| compound | space group | system | method | computed minimum direct band gap [eV] |
|---|---|---|---|---|
| BrCl5K2Te | I4mm, no. 107 | -1.2% [100] uniaxial strain | GW (G₀W₀@r2SCAN) | 4.293 |